DFT results

Co2MoTiSi2 (space group No. 31), (1 0 0) surface, 7.2 Å thick layer / r2SCAN / average DOS within approximately ±0.2 eV of the Fermi level 0.866 states/eV per atom